Formula, Symmetry, Case, Theory, Remark, Result
Hf3Fe2In, "P4/mmm, tetragonal", -, HSE06, -, density of electronic states g(E) within roughly 0.2 eV on either side of the Fermi level 0.416 states/eV per atom
LaO2, "P-1, triclinic", -, vdW-DF2, -, calculated band gap 0.0 eV
Fe2Pd5, "C2/c, monoclinic", "(001) slab, 7.0 Å slab", PBEsol, -, work function Φ 4.8 eV
Y3Cu2, Cmmm, -, r2SCAN, -, lattice parameter a 4.481 Å; cell length b 14.10 Å; c 3.830 Å; ρ_calc 5.405 g cm⁻³; average nearest-neighbor distance ⟨dNN⟩ 2.748 Å; shortest nearest-neighbor distance 2.594 Å
PdNi4In, "F-43m, cubic", "Al_In, 1 in every 4 substituted", PET-MAD-S 1.6 (machine-learned potential), -, energy of substitution -0.5 eV
Ni5AlSe2, I4/mmm, "sheet, 1 layer", PBEsol+DMFT, -, largest lasting magnetic moment of any d shell in the paramagnetic regime 0.079 μ_B; largest equal-time local magnetic moment of any d shell 1.020 μ_B; ratio of the quasiparticle effective mass to the band mass 1.401
Pt2PdNi5, "R3m, rhombohedral", "Co_Ni (site 4 of 5), 20% Co doping", AM05, -, density of electronic states g(E) within roughly 0.4 eV on either side of the Fermi level 1.378 states/eV per atom; near-EF spin polarization -59.72 %; cell spin magnetic moment 5.242 μ_B; maximum atom-resolved spin moment 1.839 μ_B
TaRu5Al4, "P4/mmm, tetragonal", "Ir_Ru (next to 4 Al, 6 Ru and 4 Ta), 1 in every 20 substituted", r2SCAN, -, density of electronic states g(E) within roughly 0.4 eV on either side of the Fermi level 0.497 states/eV per atom
CsRhSe2, "P-3m1, trigonal", "V_Cs^{0}, 36-site supercell", PBEsol, "doubtful: the moment doesn't fit the electron count, so bands are partly filled on this k-mesh", cell spin magnetic moment 0.515 μ_B; maximum atom-resolved spin moment 0.029 μ_B
In3GaAs4, Pm, -, LDA, -, calculated energy gap between occupied and unoccupied states 0.049 eV
Ca2SF2, P-3m1, "(10-11) surface, 9.0 Å film", r2SCAN, -, CBM depth below vacuum 0.9 eV
UCoP2, "P4/nmm, tetragonal", "(100) slab, 7.3 Å slab", PBEsol, -, work function Φ 4.0 eV
Nb12Al3Sn, "Pmmm, orthorhombic", "V_Nb^{0} (site 2 of 5), 32 atoms per supercell, pure elements as reference", PET-OMAD-S (machine-learned potential), -, E_form 2.0 eV
ordered Mg0.25Zn0.75Se0.75Te0.25, "R3m, rhombohedral", "Cu_Zn (site 3 of 3), 1 in every 12 substituted", r2SCAN, -, energy of substitution 1.2 eV
ordered HfS1.5Se0.5, "Pm, monoclinic", "2D slab, 1-layer", LDA, -, IP 6.2 eV
CdGa4O7, "C2/c, monoclinic", "Hg_Ga (site 2 of 2), 1 in every 8 substituted", PBEsol+SOC, -, cell spin magnetic moment 0.974 μ_B; maximum atom-resolved spin moment 0.342 μ_B; largest magnitude of the atomic orbital moment μL 0.035 μ_B